Computed values

Compound	Space group	Case	Functional	Result
MgRuP$_{2}$	R3m, no. 160	3 GPa	GGA-PBE	lattice constant a 3.781 Å; lattice constant c 19.50 Å; density 3.865 g/cm³; mean distance to the nearest neighbour 2.301 Å; shortest distance from P to its first shell of neighbours 2.231 Å; longest distance from P to its first shell of neighbours 2.504 Å
TiNbSi$_{4}$	F222, no. 22	[100] axis strained uniaxially by +0.8%	GGA-PBEsol	lattice constant a 4.815 Å; lattice constant b 8.240 Å; lattice constant c 8.569 Å; density 4.945 g/cm³; mean distance to the nearest neighbour 2.537 Å; shortest distance from Si to its first shell of neighbours 2.520 Å